{"compound": "monoclinic Co5PdNi", "space_group": "Cm, monoclinic", "method": "EAM (force field)", "mean atomic volume [Å³/atom]": 11.8}
{"compound": "orthorhombic InAl2Sb3", "space_group": "Imm2, orthorhombic", "method": "PET-MAD-S 1.6 (machine-learned potential)", "mean atomic volume [Å³/atom]": 31.2}
{"compound": "orthorhombic W2MoSi6", "space_group": "C222, orthorhombic", "system": "-3.6% biaxial strain in the (010) plane", "method": "HSEsol", "remark": "doubtful: the gap is so narrow that the bands may be crossed or inverted", "computed direct band gap [eV]": 0.725}
{"compound": "tetragonal AlGaB2N4", "space_group": "P-42m, tetragonal", "method": "LDA", "mean atomic volume [Å³/atom]": 8.0}
{"compound": "monoclinic GeSiN2O", "space_group": "Cm, monoclinic", "system": "-1% biaxial strain in the (001) plane", "method": "PBEsol", "d_max from Ge to its first coordination shell [Å]": 1.834, "strain perpendicular to the (001) plane [%]": 0.225}
{"compound": "MoAsF", "space_group": "R3m", "system": "+2.25% uniaxial strain along [1-100]", "method": "rVV10", "remark": "doubtful", "average electron effective mass [m_e]": 1.14}
{"compound": "hexagonal SnVS2Se2", "space_group": "P-6m2, hexagonal", "method": "r²SCAN+rVV10", "N(E) within ~0.2 eV of EF [states/eV per atom]": 0.581}
{"compound": "SnPtSSe3", "space_group": "P3m1", "method": "PET-MAD-S 1.6 (machine-learned potential)", "remark": "doubtful: it includes the strain energy of another functional's geometry", "formation energy from the elements [eV atom⁻¹]": -0.46}